Calculations on one Kr atom in SiO2 (amorphous, ordinary density, from bond switching) (static geometry at the minimum-energy site of one simulation cell, centre 3.2 Å from the closest atom of the guest-free glass, closest contact Kr···O = 3.24 Å) with r2SCAN+rVV10 (remark: the glass is a bond-switching model) yield a net atomic charge on Kr (Bader) of 0.01 e, a Δr_max of the host atoms of 0.06 angstrom and a ΔE_strain of the amorphous host of 0.00 eV.